Calculations on a near-interface O vacancy in polar-face SiO₂/4H-SiC interface model 3 (3.8 Å into a-SiO₂ from interface 1, SiO₂/4H-SiC(0001) (Si face), 2 Si neighbors) with TASK (remark: one site in one model; includes a wider rearrangement of the stack; its rebonding leaves an atom further out short of a bond; not converged with the cell's size; the same calculation in HSE06 missed its lab check) yield a transition level above valence band of 4H-SiC (+2/0) of 0.97 eV.